Simulation summary

According to HSE, the (101) surface of Nb2Ir2In (space group P4/mbm, tetragonal) (9.6 Å thin film) has a density of states N(E) averaged over approximately EF ± 0.2 eV of 0.479 states/eV per atom.
According to r²SCAN, a neutral Pt vacancy (site 2 of 4) in Pt7Cu4 (space group P-1) (33-atom cell, Cu-rich) has a formation enthalpy of 1.02 eV.
At the PET-MAD-S 1.6 (machine-learned potential) level, Nb2W8Mo (space group C2/m) (remark: without LO-TO splitting) shows a highest optical phonon frequency at Γ of 229 1/cm.
According to mBEEF, a neutral Zr-on-Au antisite in ZrAuIn (space group P63/mmc) (36-atom cell) has a density of states N(E) averaged over approximately EF ± 0.4 eV of 0.503 states/eV per atom.